Simulation summary

compound, system, method, remark, result
(100) slab of the tetragonal P42/nmc polymorph of Hf0.5Zr0.5O2 between short-circuited Ni(001) capacitor plates, "8 cation planes thick, ordered alloy, clamped to the polar phase's lattice, pseudocubic indices, fourfold axis in the plane along the polar phase's long axis, fcc Ni strained to fit the film, abrupt single-domain model", RPBE on r2SCAN+rVV10 geometries, not checked against measurements, energy difference ΔE with respect to the equivalent polar-film capacitor 77 meV per formula unit; ΔE_interfaces+field relative to the polar capacitor 0.13 J/m2
monoclinic-phase (P21/c) HfO2 (001) capacitor with shorted O-terminated IrO2(100) top and bottom electrodes, "8 cation planes thick, clamped to the polar phase's lattice, twofold axis a along the polar phase's long axis, rutile IrO2 strained to fit the film, abrupt single-domain model", PBEsol with a finer k-mesh on r2SCAN+rVV10 geometries, not checked against measurements; the electrode is strained by up to 5.1%; an electrode reconstructed; the reference film became distorted at an interface, energy difference ΔE with respect to the equivalent polar-film capacitor -9 meV per formula unit
MIM capacitor of t-phase (P42/nmc) HfO2 (100) with its Ta-terminated TaN(111) top and bottom electrodes shorted, "8 cation planes thick, clamped to the polar phase's lattice, pseudocubic indices, fourfold axis in the plane along the polar phase's long axis, rock-salt TaN strained to fit the film, abrupt single-domain model", r2SCAN+rVV10, not checked against measurements; an electrode reconstructed; an electrode reconstructed in the reference capacitor, energy difference ΔE with respect to the equivalent polar-film capacitor 116 meV per formula unit; ΔE_interfaces+field relative to the polar capacitor 0.25 J/m2
a shorted capacitor of tetragonal (P42/nmc) Hf0.5Zr0.5O2 (100) between O-ended IrO2(100) electrodes, "8 cation planes thick, ordered alloy, clamped to the polar phase's lattice, pseudocubic indices, fourfold axis in the plane along the polar phase's long axis, rutile IrO2 strained to fit the film, abrupt single-domain model", RPBE on r2SCAN+rVV10 geometries, not checked against measurements; an electrode reconstructed; the reference film became distorted at an interface, energy difference ΔE with respect to the equivalent polar-film capacitor -5 meV per formula unit; ΔE_interfaces+field relative to the polar capacitor -0.67 J/m2